* substrate-free Hf0.5Zr0.5O2 film with a thickness of 8 cation layers, cut parallel to the (011) plane of the polar Pca21 crystal, P_s along c, interleaved Hf and Zr atomic layers, double-sided NH3 adsorption, 3 per side per 37 Å² cell: LDA on r²SCAN+rVV10 geometries (remark: not checked against measurements; includes the effect of the field from its faces' net charge) slab energy in excess of the bulk crystal and free NH3 at 0 K, divided by the total area of both surfaces 0.174 J/m2, relative energy ΔE taking the bulk m-phase (P21/c) and isolated NH3 at 0 K as zero 94.2 meV per cation
* free-standing (001) slab of tetragonal (P42/nmc) HfO2 with 4 cation layers, indexed to lattice parameters 3.6, 3.6 and 5.2 Å, clean slab with relaxed in-plane lattice vectors, areas of the bulk-truncated slab: r²SCAN+rVV10 (remark: not checked against measurements; the film left that phase as it relaxed, and what it became depends on the search) surface excess energy per unit area relative to the parent crystal, averaged over both sides 1.206 J/m2, energy measured from that of the bulk P21/c monoclinic structure 606.1 meV per cation, vacuum-level difference ΔE_vac between the two sides (absolute value) 0.00 eV
* freestanding ZrO2 membrane with (100) faces and 4 cation layers, derived from the centrosymmetric Pbcn polymorph, orientation given in the axes of a 5.0 × 5.6 × 5.2 Å cell, both faces clean: LDA on r²SCAN+rVV10 geometries (remark: not checked against measurements; the Pbcn crystal isn't quite a minimum; the film left that phase as it relaxed, and what it became depends on the search) surface excess energy per unit area relative to the parent crystal, averaged over both sides 1.580 J/m2, energy measured from that of the bulk P21/c monoclinic structure 915.8 meV per cation, vacuum-level difference ΔE_vac between the two sides (absolute value) 0.00 eV